Computed values

WMo₂S₂Se₄ (space group Cm, No. 8)
functional: GFN1-xTB (tight binding)
remark: doubtful: it relaxed to a cell whose proportions differ from the given one's by over 8%
hole mass (harmonic mean over directions): 1.035 m_e
shear modulus (Hill average): 31.58 GPa
Young's modulus (Hill average): 78.82 GPa
Poisson's ratio (Hill average): 0.248

MnZnSc₄Se₈ (space group F4̄3m, No. 216)
functional: r2SCAN
hole mass (harmonic mean over directions): 0.348 m_e
largest spin moment on one atom: 4.379 μB

AlNbO₄ (space group Cmcm, No. 63)
functional: BLYP
hole mass (harmonic mean over directions): 1.422 m_e

α-MoO3 (space group Pnma)
functional: rev-vdW-DF2
hole mass (harmonic mean over directions): 1.663 m_e